We ran r2SCAN + SOC on ZrFe6Ge6 in P6/mmm and found that its orbital moments (spins along c, Fe) is 0.057 μB and its orbital moments (spins along a, Fe) is 0.059 μB.
We ran r2SCAN+rVV10 on La₆IrI₁₀ in P1̄ and found that its volume is 41.6 Å³ per atom.
We ran r²SCAN on SrAuAl₆ in P4/mmm and found that its field gradient Vzz (Au) is 2.66 ×10²¹ V/m², its field gradient's asymmetry (Au) is 0.00, its quadrupole coupling size (Au) is 35.1 MHz and its highest NQR line (Au) is 17.6 MHz.
We ran r2SCAN+rVV10 on a random solid solution of W₀.₇₅Cr₀.₂₅Te₂ in P6₃/mmc and found that its mean sizes of spin moments in atomic spheres (W) is 0.20 μB.
When the 197Au Mössbauer spectrum of SrAgAu₂Zn in I4̄m2 is calculated with r²SCAN, the quadrupole splitting (Au) is -2.29 mm/s, the field gradient Vzz (Au) is -21.5 ×10²¹ V/m² and the field gradient's asymmetry (Au) is 0.15.
We ran r²SCAN on Ti₂Co₂Sn in Cmmm and found that its mean spins by Hirshfeld partitioning (Co) is 0.88 μB.
We ran r²SCAN on the 197Au Mössbauer spectrum of Pd₂Cu₅Au in I4/mmm and found that its quadrupole splitting (Au) is 1.42 mm/s, its field gradient Vzz (Au) is 13.3 ×10²¹ V/m² and its field gradient's asymmetry (Au) is 0.00.
When holes in KLi6BiO6 in R-3m is calculated with HSE06 + SOC, the Seebeck coefficient at 300 K (doping 1e+18 per cm³) is 720 μV/K, the Seebeck coefficient at 300 K (doping 1e+19 per cm³) is 522 μV/K, the Seebeck coefficient at 300 K (doping 1e+20 per cm³) is 325 μV/K and the Seebeck coefficient at 300 K (doping 1e+21 per cm³) is 140 μV/K.
When V4Mo3Pt in P4/mmm is calculated with r²SCAN, the field gradient Vzz (Pt) is 0.99 ×10²¹ V/m² and the field gradient's asymmetry (Pt) is 0.00.
We ran r²SCAN on the 197Au Mössbauer spectrum of Ag₃AuS₂ in I4₁32 and found that its quadrupole splitting (Au) is -4.88 mm/s, its field gradient Vzz (Au) is -46.0 ×10²¹ V/m² and its field gradient's asymmetry (Au) is 0.00.
We ran r²SCAN on Ti₄MnIr in P4/mmm and found that its electrons outside the atoms per formula unit is 0.19.
When Hf on Sn's site in HfSnO4 in Cmmm (in the growth that favours it most) is calculated with r2SCAN with HSE06 band edges, the formation energy with Fermi level in mid gap is 0.25 eV.